reaction Rh(acac)(CO)2* + H* → Rh(CO)2* + Hacac* on Al/Rh-terminated RhAl(110), Hacac: acetylacetone (enol), acac: acetylacetonate by RPBE//rev-vdW-DF2 (remark: the saddle is only one stage's, and another may be higher; DFT didn't follow the whole path) → activation energy relative to the separately adsorbed reactants 0.26 eV
amorphous In-Ga-Zn oxide (In:Ga:Zn = 2:1:3), Zn atom (bonded to 5 O; to 4 O without the defect; 3.16 Å from the defect) at an O vacancy holding one H (charge -1; as H on metal; the missing O was bonded to 2 In and 2 Zn; nearest metals Zn at 1.9 Å, In at 1.9 Å, Zn at 2.3 Å, In at 2.6 Å and Zn at 3.7 Å) by LAK on r2SCAN geometries (remark: such values missed their lab check; a learned potential made the glass; it may ionize in a larger cell; metals trap two of the electrons, and in HSE06 such forms are almost never as stable as charge +1) → electric quadrupole interaction constant C_Q(⁶⁷Zn) -18.5 MHz
B at the coincidence interface of Ir(111) with bcc Ta(110), one solute atom per 0.77 nm², matched at 6:5 surface cells, rotated by 19.5°, Ta strained by 0.8% and -1.3% by RPBE (remark: not checked against measurements; an idealized interface, with no sites tried inside the Ta) → E$_{seg}$ at the most stable segregation site, relative to an interstitial site in bulk Ir (negative if bound) -0.56 eV
amorphous indium gallium zinc oxide with an atomic ratio of In:Ga:Zn = 4:2:3, O atom (bonded to 2 In and 1 Ga; 2.85 Å from the defect) at an O vacancy holding one H (charge +1; as H on metal; the missing O was bonded to 3 In and 1 Zn; nearest metals In at 2.1 Å, In at 2.3 Å, Zn at 2.4 Å, In at 2.7 Å and Zn at 3.1 Å) by r2SCAN (remark: not checked against measurements; a learned potential made the glass; without the cell's charged background, about 0.2 eV higher per unit of positive charge; with the core hole its sign may differ) → O 1s binding energy shift without final-state effects, relative to the O average in the defect-free film -0.25 eV, initial-state chemical shift of the O 1s XPS binding energy from the same atom's defect-free value 0.04 eV
zinc blende InP, $\mathrm{Cl_{P}}$, net charge +2 e by HSE06 → direction-independent on-site spring constant k of chlorine 1.8 eV/Å²
Mg at the Cu(111)/α-Al$_2$O$_3$(0001) coincidence interface with Al-terminated α-Al$_2$O$_3$, areal solute density 1/0.72 nm⁻², commensurate 13:4 surface cells, θ = 13.9°, ε(Al$_2$O$_3$) = -4.2%, -4.2% by RPBE (remark: not checked against measurements; an idealized interface, with no sites tried inside the Al2O3; the cell's two interfaces act on each other across the thin layer) → energy change on moving the solute from a substitutional site in bulk Cu to the most stable segregation site -2.04 eV
O_i in a-InGaZnO$_4$ (quench rate 3 K/ps), site relaxing to an O–O peroxide dimer in the 0 charge state, with neighbors Ga at 2.02 Å and In at 2.22 Å on one end, two In at 2.16 and 2.24 Å on the other by HSE06 (remark: a learned potential made the glass; not checked against measurements, and a related check on crystals missed; a single hole may be bound too weakly; one site in one model) → effective U of the defect -0.51 eV
Ru (0001), bare, trimethylaluminium adsorbed on a full inhibitor layer of aniline (bound by aniline → C6H6N* + ½ H2; 1.9 per nm²), slab cell with a surface area of 1.57 nm² by optB88-vdW//r2SCAN+rVV10 (remark: not checked against measurements) → adsorption energy of the intact molecule, negative when bound -1.47 eV
H_i near the Si$_3$N$_4$/GaN interface, both polar faces of GaN, a-Si$_3$N$_4$ on N-face GaN(000$\bar{1}$), interface 2, 2.5 Å into the Si$_3$N$_4$, q = +1: bonded to 1 N, q = -1: bonded to 1 Si by HSE06 (remark: one site in one model; one charge is only metastable; its depth differs with its charge; this method missed its lab check; includes rebonding) → mass-weighted displacement ΔQ between charge states +1 and -1 8.7 amu^½ Å
Si(100)-(2×1), with one H on each dimer atom, etch step (*Si)2(*SiH)SiH + H(g) → (*Si)(*SiH)SiH2 + *Si (H• breaking the Si-Si back bond; doped with As; As in place of a subsurface Si, two bonds from the site), 1.18 nm² cell by r2SCAN+rVV10 (remark: not checked against measurements; a state is metallic, and so sensitive to the k-mesh; for very heavy doping, and the dopant's effect is uncertain by about 0.1 eV) → energy of reaction (infinitely separated reactants to product) -1.77 eV
gaseous TiH, name: titanium monohydride by r2SCAN-D4//ωB97X-D3(BJ) (remark: not checked against measurements) → vertical ionization energy 6.87 eV, adiabatic ionization energy 6.85 eV, vertical electron affinity (VEA) 0.53 eV, adiabatic electron affinity (AEA) 0.54 eV, vertical photodetachment energy of the anion 0.58 eV
Mo(100) slab, initially bare, with F surface coverage of 1.3 atoms per square nanometre, A = 0.79 nm² per surface cell by r2SCAN+rVV10 (remark: a rebuilt layer, which a real surface needn't reach; from a provisional projection; r2SCAN+rVV10's magnetism here may be an artefact) → ⟨ICOHP⟩ of F–Mo bonds, added F bound to 2 Mo -2.55 eV, avg. F-Mo bond order from ICOBI, added F on 2 Mo 0.29
bond scission in Al(CH$_3$)$_3$* to give Al(CH$_3$)$_2$* and CH$_3$* on Al-terminated θ-CuAl$_2$(001) with a pre-existing acac adlayer of 2.2 ligands per nm², 1.83 nm² cell, acac: acetylacetonate by RPBE//rev-vdW-DF2 (remark: this method puts whole depositions too far uphill; the surface itself rearranges; the layer rearranges into a higher form than its reference, and a lower one may exist; the layer has a lower arrangement that the search missed) → reaction energy relative to isolated adsorbed species, without coadsorbate interactions 0.64 eV
bare (001) face of TiSi$_2$ in the C54 structure (Strukturbericht notation), reaction Ru(tmm)(CO)3 → Ru(tmm)(CO)2* + CO* (Ru(tmm)(CO)3 = tricarbonyl(trimethylenemethane)ruthenium) at a full inhibitor layer of 3-hexyne (bound by hexyne → C6H9* + H*; 2.6 per nm²), slab cell with a surface area of 1.57 nm² by rev-vdW-DF2//r2SCAN+rVV10 (remark: not checked against measurements; the slab has a lower form) → reaction energy before product desorption, relative to the separated reactants 0.29 eV
near-interface O vacancy in interface model 2 of SiO$_2$ on Si(001), 5.0 Å into the amorphous SiO2 from interface 1, total charge 0, reaction: Si-Si + H2O → Si-OH + H-Si by HSE06 (remark: one path at one site in one model; may include a change elsewhere in the stack; not checked against measurements) → energy of the initial state with respect to the neutral site plus free H$_2$O -0.21 eV, E$_{TS}$ relative to neutral site + H$_2$O(g) 1.12 eV, E$_{FS}$ − E(site⁰) − E(H$_2$O, gas) -1.90 eV
TaC in Fm-3m, dissolved Ag, rich limits set by the pure elements or spontaneous vacancies, ignoring other compounds by r2SCAN (remark: not checked against measurements) → activation energy for interstitial diffusion at equilibrium under Ta-rich conditions, referenced to the most stable site 8.63 eV, activation energy for interstitial diffusion at equilibrium under C-rich conditions, referenced to the most stable site 9.26 eV
amorphous indium gallium zinc oxide with an atomic ratio of In:Ga:Zn = 1:3:2, In atom (neighbours O at 2.08, 2.09, 2.10, 2.18 and 2.31 Å; nearest metal Ga at 3.04 Å; 2.56 Å from the defect) at an O vacancy (charge +1; the missing O was bonded to 1 In, 1 Ga and 1 Zn; nearest metals Zn at 1.7 Å, Ga at 1.9 Å, In at 2.6 Å, Ga at 3.0 Å and Ga at 3.0 Å) by r2SCAN (remark: not checked against measurements; a learned potential made the glass; this method's Ga and In couplings were 30 to 70% too small in two measured radicals; the isotropic part lacks core polarization; this form is never the stable one in HSE06) → isotropic hyperfine interaction with the indium-115 nucleus 64.9 MHz, smallest-magnitude principal value of the ¹¹⁵In hyperfine tensor 63.6 MHz, intermediate-magnitude principal value of the ¹¹⁵In hyperfine tensor 64.0 MHz, ¹¹⁵In A-tensor principal value (largest by absolute value) 67.2 MHz
RhCl(PF₃)₂ + B → Rh(PF₃)₂ + BCl reaction with all species adsorbed on Rh(211) by harmonic transition-state theory on rev-vdW-DF2 (remark: this method missed its lab check on barriers; the barrier may be far too high, as the path may not begin at the reactant's lowest pose; the path may not begin at the reactant's pose) → log10 of the backward rate constant in site⁻¹ s⁻¹ at 300 °C and unit coverages -0.5
α-cristobalite SiO$_2$(101) surface with 4.9 NH$_2$ groups per nm², HfCl4 adsorbed, slab cell with a surface area of 1.63 nm² by ωB97M-V//r2SCAN+rVV10 (remark: not checked against measurements; the slab has a lower form; the surface is metastable, as it has a lower form) → adsorption energy of the intact molecule, negative when bound -1.85 eV
substitutional defect W_Te in an unsupported 2H-WTe$_2$ sheet one monolayer thick by dielectric-dependent range-separated hybrid r2SCAN → preferred charge state when the Fermi level lies at the middle of the band gap 0.00 e, most positive stable charge state 1 e, q$_{min}$ (stable charge states) -1 e
bulk LaF3 in P-3c1, etch reaction LaF3(s) + CH3CN(g) → LaF3(CH3CN)(g) by RPBE//r2SCAN+rVV10 (remark: only r2SCAN+rVV10 has a lab check's verdict) → overall reaction energy per removed atom 1.65 eV
organosilicate glass (SiCOH) in porous form (methyl:Si = 2:3, cell formula Si$_{27}$C$_{18}$O$_{45}$H$_{54}$), reaction Si-CH3 + HF → Si-F + CH4 of one molecule with one Si-CH3 bond, average of 3 typical bonds by rev-vdW-DF2 on r2SCAN+rVV10 geometries (remark: the same calculation in r2SCAN+rVV10 missed its lab check on reaction energies; the glass is a bond-switching model) → reaction energy (relative to the gas-phase molecule and pristine glass, by-product in the gas phase, negative if exothermic) -1.39 eV
gas-phase dissociative ionization e⁻ + MgH(NHMe) → MgH + NHMe⁺ (rearranged) + 2 e⁻ by B2GP-PLYP-D3(BJ)//ωB97X-D3(BJ) (remark: not checked against measurements) → thermochemical threshold at 0 K 9.15 eV
gas-phase DEA reaction SiHCl$_2$Br + e⁻ → SiHClBr + Cl⁻ by ωB97M-V//ωB97X-D3(BJ) (remark: not checked against measurements) → thermochemical threshold at 0 K 1.15 eV